Calculated properties

## monoclinic Sc₄SbBi₃ [P2/c, no. 13], lead substitutional on scandium (Pb_Sc) (next to 5 Bi and 1 Sb), 4.17% Pb
DFT-r2SCAN results
density of states within about 0.4 eV of the Fermi level: 0.170 states/eV per atom

## tetragonal RhIr₂Cr [I4/mmm, no. 139], (1 0 0) face, 3.8 Å film
DFT-PBEsol results
remark: doubtful
magnetic moment: 0.04 μB/atom

## Hf12Te3S [P1]
optPBE-vdW results
volume: 21.6 Å³/atom

## tetragonal GdTe₂ (gadolinium ditelluride) [P4/nmm, no. 129]
DFT-PBEsol results
lattice constant a: 4.391 Å
lattice constant c: 8.833 Å
density: 8.045 g/cm³
mean distance to the nearest neighbour: 3.148 Å
mean distance from Gd to its 9 nearest neighbours: 3.230 Å